{"formula": "monoclinic PtSeSO8", "sg": "Cm, No. 8", "case": "+1.6% equibiaxial strain in (010), other strain components zero", "xc": "MGGAC", "theoretical lowest direct bandgap [eV]": 2.797}
{"formula": "monoclinic Na2ScSbTe4", "sg": "P2/m, No. 10", "xc": "HSE06", "theoretical lowest direct bandgap [eV]": 1.588}
{"formula": "rhombohedral SrNiF6", "sg": "R-3m, No. 166", "case": "-4.5% equibiaxial strain in (11-20), other strain components zero", "xc": "r2SCAN+rVV10", "theoretical lowest direct bandgap [eV]": 2.211}
{"formula": "trigonal NaSrLaBr6", "sg": "P3, No. 143", "xc": "DD-RSH-CAM", "theoretical lowest direct bandgap [eV]": 6.441}